the gas-phase ion-pair formation e⁻ + Rh(EtCp)(CO)2 → Rh(EtCp)(CO)⁻ + CO⁺ + e⁻ was studied in ωB97M-V//ωB97X-D3(BJ) (remark: not checked against measurements), where its thermodynamic threshold energy at 0 K equals 14.92 eV. MoO2Cl2 adsorbed on a full inhibitor layer of butanethiol (bound by BuSH + OH* → C4H9S* + H2O; 5.2 per nm²), less one molecule per cell, on amorphous InGaZnO₄ with 6.9 OH/nm² (lateral cell area 1.16 nm², under 10 Pa of gas) was studied in transition-state theory on HSE06-D3(BJ)//r²SCAN+rVV10 (remark: not checked against measurements; one patch of a glass that a learned potential made; the slab has a lower form; with estimated vibrations), where its log10 θ_eq of the intact molecule at 400 °C, neglecting reactions equals -7.9.